First-principles data

C (space group Fd-3m), hexagonal stacking band of 4 layers on (111), both interfaces combined, period 51 Å by HSE06 on r²SCAN geometries (remark: not checked against measurements) => theoretical bandgap of the fault-free crystal 5.296 eV
an O vacancy near the interface of amorphous Al2O3 on bixbyite In2O3(001), 1.1 Å into the amorphous Al2O3 from interface 2, total charge 0, reaction: the O vacancy + H2 → 2 H on its cations by RPBE (remark: one path at one site in one model; an end point may not be fully relaxed; may include a change elsewhere in the stack; not checked against measurements) => EIS − E(site⁰) − E(H2, gas) 1.15 eV, energy of the reaction-path end point relative to the neutral site and H2 at infinite separation 0.31 eV
Ti2AlC (space group P63/mmc), vacancy-mediated migration of molybdenum, substitutional on the Al site, paired with V_Al by RPBE on r²SCAN geometries (remark: not checked against measurements; an upper bound; activation energies built on it missed their lab check) => migration barrier within the (001) plane 0.81 eV, E_saddle,max (solute hops) − E_min (solute–vacancy pair) 0.63 eV
(Sr, Ta) co-doped anatase TiO2 (1 Sr_Ti + 2 Ta_Ti in 8 f.u.), most stable arrangement identified, P1 cell fully relaxed at 0 GPa, ideal anatase axis convention with a ≤ b by r²SCAN+rVV10 (remark: this method missed its lab check; the cell is polar, so this may be a frozen ferroelectric's response) => soft-mode frequency along the a axis 236 cm⁻¹, wavenumber of the soft transverse optical phonon polarised along b 112 cm⁻¹, soft-mode frequency ωs in the c direction 239 cm⁻¹, relative contribution of the soft mode to the lattice dielectric constant along a 0.12, b-axis soft-mode contribution normalized to the b-axis ionic dielectric constant 0.30, ratio of the soft-mode dielectric strength to the ionic permittivity along c 0.10